First-principles data

A neutral palladium-site vacancy (V_Pd) (site 3 of 3) in Ni1 Pd3 Se6 (space group R3) (periodic cell with 30 atoms) was studied in PBEsol, where its DOS within ~0.4 eV of EF equals 0.547 states/eV per atom.
Au1 Hf4 Ni3 (space group Pm) was studied in PBEsol, where its DOS within ~0.4 eV of EF equals 0.731 states/eV per atom.
Within PBEsol, N6 Nb5 Zr1 (space group R32) is found to have a DOS within ~0.4 eV of EF of 0.294 states/eV per atom.
Cu substituting for Cr in CrRh2Sb (space group I4/mmm) (1 in 8) was studied in PBEsol, where its DOS within ~0.4 eV of EF equals 0.554 states/eV per atom, its spin polarisation in the vicinity of the Fermi level equals 6.53 %, its total spin moment per cell equals 3.618 μB and its largest atomic spin magnetic moment equals 2.966 μB.
Within SCAN+rVV10, a neutral niobium-site vacancy (V_Nb) in La1 Nb1 Si3 (space group P63/mmc) (periodic cell with 30 atoms) is found to have a DOS within ~0.4 eV of EF of 0.393 states/eV per atom.
Mg2 P2 Pd5 (space group P4/mmm) was studied in r2SCAN, where its DOS within ~0.4 eV of EF equals 0.227 states/eV per atom.
Sc substituting for Hf (15-fold site) in Hf5AlSn2 (space group C2/c) (1 in 20) was studied in r2SCAN, where its DOS within ~0.4 eV of EF equals 0.773 states/eV per atom.
Within vdW-DF-cx, Mg14 Sb1 Si1 (space group P-6m2) is found to have a DOS within ~0.4 eV of EF of 0.358 states/eV per atom.
Within N12, germanium-site antimony (Sb_Ge) (9-fold site) in Ge3 Sr5 (space group I4/mcm) (on 1 of 12 sublattice sites) is found to have a DOS within ~0.4 eV of EF of 0.516 states/eV per atom.
C1 Cr1 Hf1 N1 (space group P3m1) was studied in PBEsol, where its DOS within ~0.4 eV of EF equals 0.525 states/eV per atom, its spin polarisation in the vicinity of the Fermi level equals 54.79 % and its largest atomic spin magnetic moment equals 2.031 μB.
Within r2SCAN, a neutral B interstitial in Ca3AuAl3Ge2 (space group P31m) (27-atom cell) is found to have a DOS within ~0.4 eV of EF of 0.240 states/eV per atom.
Within AM05, alpha-iron disilicide is found to have a DOS within ~0.4 eV of EF of 0.419 states/eV per atom.
Within r2SCAN, a neutral Cu-on-Au antisite (site 5 of 5) in Au12Cu3Zn (space group P4/mmm) (32-atom cell) is found to have a DOS within ~0.4 eV of EF of 0.283 states/eV per atom.
Ta1 W7 (space group P-4m2) was studied in HISS, where its DOS within ~0.4 eV of EF equals 0.398 states/eV per atom.
Zn substituting for Ge in YbFe2Ge2 (space group I4/mmm) (1 in 10) was studied in PBEsol, where its DOS within ~0.4 eV of EF equals 2.608 states/eV per atom, its spin polarisation in the vicinity of the Fermi level equals -16.41 %, its total spin moment per cell equals 14.07 μB and its largest atomic spin magnetic moment equals 1.733 μB.
MnP-type nickel monogermanide (010) (5.1 Å slab) was studied in r2SCAN, where its DOS within ~0.4 eV of EF equals 0.521 states/eV per atom.
Na substituting for Ca (next to 8 Ge and 4 Pt) in Ca2PtGe3 (space group P6/mmm) (1 in 8) was studied in r2SCAN+SOC, where its DOS within ~0.4 eV of EF equals 0.266 states/eV per atom.
Within PBEsol, Ba3Zn2Sn4 (space group C2/m) is found to have a DOS within ~0.4 eV of EF of 0.352 states/eV per atom.
Pd4 Si3 Y2 Zn1 (space group P-4m2) was studied in LDA, where its DOS within ~0.4 eV of EF equals 0.562 states/eV per atom.
Within PBEsol, Cr substituting for Ni in LaNiO3 (space group R-3c) (1 in 8) is found to have a DOS within ~0.4 eV of EF of 0.400 states/eV per atom, a spin polarisation in the vicinity of the Fermi level of 16.72 %, a total spin moment per cell of 3.931 μB and a largest atomic spin magnetic moment of 1.800 μB.
A neutral lanthanum-site vacancy (V_La) (site 1 of 3) in La3 O12 Sr1 Ti4 (space group Pmm2) (periodic cell with 40 atoms) was studied in PBEsol, where its DOS within ~0.4 eV of EF equals 0.268 states/eV per atom.
Within GFN1-xTB (tight binding), Pt3 Se4 (space group I41/amd) is found to have a DOS within ~0.4 eV of EF of 0.467 states/eV per atom.
Bi1 Hf3 Pd3 Sb2 (space group P-62m) was studied in WC, where its DOS within ~0.4 eV of EF equals 0.619 states/eV per atom.
Within PBEsol, La2 Ru2 Zn1 (space group Immm) is found to have a DOS within ~0.4 eV of EF of 0.754 states/eV per atom.